DFT results

Formula & Space group & Case & Method & Result \\
\hline
monoclinic Ag1 Cd1 Ga1 Te3 & No. 8 & - & hybrid DFT (HSE06) & κ$_{lat}$ (a axis, 300 K, HSE06 BTE) 2.27 W/m-K; κ$_{ph}$,b (300 K, HSE06 BTE) 2.45 W/m-K; κ$_{L}$,c (300 K, BTE, HSE06) 2.20 W/m-K; phonon mean free path at 50% cumulative lattice thermal conductivity at 300 K (BTE, HSE06) 97.2 nm; average isotopically pure lattice thermal conductivity at 300 K (BTE, HSE06) 2.30 W/m-K; 4-phonon scattering normalised by total scattering for heat-transporting modes at 300 K (phonon Boltzmann equation, HSE06 hybrid DFT) 21.0 % \\
Ca2Pt2Cu & Immm & - & DFT (r2SCAN) & E$_{f}$ -0.83 eV per atom \\
monoclinic Lu1 O4 Y1 & No. 8 & - & DFT (r2SCAN) & highest Γ-point phonon frequency without LO–TO splitting 909 cm-1; phonon frequency ω of the strongest Raman-active mode with 120 < ω < 400 cm⁻¹ 366 cm-1; scattering efficiency S of the strongest band at Raman shifts from 120 to 400 cm⁻¹ 101.4 10⁻⁹ per cm and steradian; fraction of the full spectrum's integrated Raman intensity due to the strongest line from 120 to 400 cm⁻¹ 11 %; total Raman scattering efficiency in the 120–400 cm⁻¹ range (excluding LO modes) 244.7 10⁻⁹ per cm and steradian \\
cubic ordered MgTe$_{0.25}$Se$_{0.75}$ & No. 215 & temperature: 300 & Boltzmann equation in r2SCAN & average lattice thermal conductivity at 300 K (r2SCAN) 14.84 W/m-K; smallest principal value of the lattice thermal conductivity tensor at 300 K from the Boltzmann transport equation with r²SCAN 14.84 W/m-K; anisotropy factor κ$_{lat}$(max)/κ$_{lat}$(min) at T = 300 K from the BTE with the r2SCAN meta-GGA 1.00; mean relative spectral width of the phonon modes at 300 K from Boltzmann transport theory at the r²SCAN level 0.70 %; fractional contribution of intermode tunnelling to κ$_{ph}$ at T = 300 K from the phonon Boltzmann equation in r2SCAN 1.00 % \\